Calculations on a C atom (in C4H14N3Zr; bonded to 3 H and N; one of 4 alike) of the adsorbed product of the step O-Zr(NMe2)3* + NH3 → O-Zr(NH2)(NMe2)2* + HNMe2 (earlier: Zr(NMe2)4 binds at O-H and loses NMe2 as HNMe2) on (101) surface of α-cristobalite SiO2 with a single-silanol density of 4.9 nm⁻² (coverage 0.61 per nm²) with r2SCAN+rVV10 (remark: the product may have lower forms) yield a minimum C–H bond length of 1.09 angstrom, a C-H bond length (max) of 1.10 angstrom, a d_C-N of 1.45 angstrom and a height h above the top non-H atom of the adsorbate-free slab of 2.3 angstrom.
With r2SCAN+rVV10, we obtain for a C atom (bonded to 2 H, N and C, and to Hf of the surface) of intact adsorbed Hf(NEtMe)4 on bare monoclinic HfO2(-111) (coverage 0.76 per nm²) a minimum C–H bond length of 1.10 angstrom, a C-H bond length (max) of 1.12 angstrom, a d_C-N of 1.47 angstrom, a bond length d(C-C) of 1.53 angstrom, a r(C_ads–Hf_surf) of 2.88 angstrom and a height h above the top non-H atom of the adsorbate-free slab of 1.2 angstrom.
With r2SCAN+rVV10, we obtain for a C atom (bonded to 2 H, C and Ga, and to Ru of the surface; one of 3 alike) of intact adsorbed GaEt3 on bare Ru(0001) surface (coverage 0.99 per nm²) (remark: at best metastable, as a reacted form is lower) a minimum C–H bond length of 1.09 angstrom, a C-H bond length (max) of 1.13 angstrom, a bond length d(C-C) of 1.53 angstrom, a d_C-Ga of 2.03 angstrom, a r(C_ads–Ru_surf) of 2.56 angstrom and a height h above the top non-H atom of the adsorbate-free slab of 2.6 angstrom.
With r2SCAN+rVV10, we obtain for a C atom (in C6H18HfN3; bonded to 3 H and N; one of 6 alike) of the adsorbed product of the step O-H* + Hf(NMe2)4 → O-Hf(NMe2)3* + HNMe2 on (OH + H)/AlN(10-10) (one Al-OH bond per top Al, one N-H bond per top N) (coverage 1.08 per nm²) (remark: the surface is metastable, as it has a lower form; the product may have lower forms) a minimum C–H bond length of 1.09 angstrom, a C-H bond length (max) of 1.10 angstrom, a d_C-N of 1.45 angstrom and a height h above the top non-H atom of the adsorbate-free slab of 2.6 angstrom.